First-principles data

[r2SCAN] hexagonal BaZn5 in P6/mmm: reflection dip wavelength λ_dip = 720 nm, reflectance at the dip = 61 %
[r2SCAN] rhombohedral Rh2SbSr in R-3m: reflection dip wavelength λ_dip = 540 nm, reflectance at the dip = 35 %
[r2SCAN] hexagonal C3SnTi4 in P6_3/mmc: reflection dip wavelength λ_dip = 450 nm, reflectance at the dip = 45 %
[r2SCAN] tetragonal CoCuNNi2 in P4/mmm: reflection dip wavelength λ_dip = 440 nm, reflectance at the dip = 33 %